Simulation summary

trigonal Ir4Ni5Ru [No. 156]
functional: DFT (LDA)
calculated band gap E_g: 0.00 eV

rhombohedral Ni3Te4 [No. 166]
functional: hybrid DFT (HSE06)
atomic volume: 20.0 Å3/atom

orthorhombic Cu4Lu4SSe7 [No. 44]
functional: PET-MAD-S 1.6 (machine-learned potential)
frequency of the lowest Γ-point optical mode (negative values denote imaginary frequencies): -28.62 cm^-1

tetragonal Ag2O4Sc [No. 88], -0.75% uniaxial strain along [001]
functional: PET-MAD-S 1.6 (machine-learned potential)
E_strain: 0.388 meV atom⁻¹
stress along the uniaxial loading direction (positive for tension): -1.523 GPa

normal spinel Mg2O4Sn [No. 227]
functional: LAK
electron effective mass m*: 0.32 m_e

rhombohedral Ga2Ge3Te6 [No. 166]
functional: TASK
calculated band gap E_g: 0.00 eV

tetragonal Al5Ni4Ti [No. 123], -1% biaxial strain in the (001) plane
functional: DFT (r2SCAN)
a-axis lattice constant: 2.830 Å
lattice parameter c: 15.54 Å
mass density: 5.569 g/cm3
mean distance to the closest neighbouring atom: 2.504 Å
shortest Al nearest-neighbour distance: 2.467 Å
longest center-to-vertex distance in the Al coordination polyhedron: 2.472 Å

cubic AlPtRhRu [No. 216]
functional: rVV10
remark: doubtful: the average over energy may be far from the value at the Fermi level itself, and can even change the other way
density of states within about 0.2 eV of the Fermi energy: 1.558 states/eV per atom

tetragonal Ru4W [No. 87]
functional: hybrid DFT (HSE06)
density of states within about 0.2 eV of the Fermi energy: 0.785 states/eV per atom

NbO2, freestanding sheet
functional: optB88-vdW
density of states within about 0.2 eV of the Fermi energy: 1.032 states/eV per atom

rhombohedral Ga4NiPt2Y [No. 166]
functional: SevenNet-l3i5 (machine-learned potential)
atomic volume: 16.3 Å3/atom

monoclinic BePbSSe [No. 8]
functional: DFT-PBEsol
formation energy: -0.55 eV/atom